Computed values

When stannite Cu2CdSiTe4 (I-42m) is calculated with r²SCAN's harmonic phonons, the zero-point renormalization of the band gap at fixed lattice parameters (r2SCAN phonons) is -24 meV and the electron–phonon band gap shift at 300 K from r2SCAN phonons, excluding thermal expansion is -50 meV.
We ran r²SCAN's harmonic phonons on Al₂BeN₄Si (I4̄2m) and found that its zero-point renormalization of the band gap at fixed lattice parameters (r2SCAN phonons) is -395 meV and its electron–phonon band gap shift at 300 K from r2SCAN phonons, excluding thermal expansion is -432 meV.
When MgZn3Te4 (I-42m) is calculated with r²SCAN's harmonic phonons, the zero-point renormalization of the band gap at fixed lattice parameters (r2SCAN phonons) is -49 meV and the electron–phonon band gap shift at 300 K from r2SCAN phonons, excluding thermal expansion is -144 meV.